Calculated properties

[r²SCAN+rVV10] two-layer MoSSe stack with atomic planes S, Mo, Se, Se, Mo, S from bottom to top, under interlayer sliding from AbA BcB into AbA CaC stacking, at -2% biaxial strain, sites lettered from the bottom, anions in capitals (remark: not checked against measurements): strained lattice constant a (fixed at the isolated layer's value at this strain) = 3.171 Å, absolute vacuum-level offset across a lone MoSSe layer on this lattice = 0.759 V, change in electrostatic potential difference across the slab (vacuum above minus vacuum below) = 57.7 mV, magnitude of ΔP_2D/2 on switching (out-of-plane dipole per unit area) = 0.255 pC/m, interlayer binding energy = 21.64 meV/Å², E_barrier for interlayer sliding = 11.98 meV per unit cell
[optB86b-vdW] MoS2 stack of 6 layers with layer stacking AbA BcB CaC AbA CaC BcB, sites lettered from the bottom, sites lettered from the bottom, anions in capitals (remark: not checked against measurements): a (constrained to the monolayer lattice constant a_ML) = 3.161 Å, electrostatic potential step Δφ across the slab (vacuum above minus below) = -59.4 mV, vertical 2D polarization (up is positive) = -0.526 pC/m
[rev-vdW-DF2] 4-layer stack of MoSi2N4 in AbBcBbA BcCaCcB CaAbAaC BcCaCcB stacking, sites lettered from the bottom, anions in capitals (remark: not checked against measurements): a (constrained to the monolayer lattice constant a_ML) = 2.903 Å, electrostatic potential step Δφ across the slab (vacuum above minus below) = 137.2 mV, vertical 2D polarization (up is positive) = 1.215 pC/m